Computed values

With DFT (r2SCAN), we obtain for CaPt₃Y₄ (space group I4/mcm) a shear modulus of 18 GPa and a Young's modulus of 50 GPa.

With DFT (r2SCAN), we obtain for Cd₂F₄Pb₃S₃ (space group C2) a shear modulus of 20 GPa and a Young's modulus of 51 GPa.

Calculations on Al₂Ca₂O₇Si (space group P2₁2₁2₁) with DFT (r2SCAN) yield a shear modulus of 55 GPa and a Young's modulus of 142 GPa.

With r2SCAN+rVV10, we obtain for CaCu₂S₂ (space group P3̄m1) a shear modulus of 38 GPa and a Young's modulus of 101 GPa.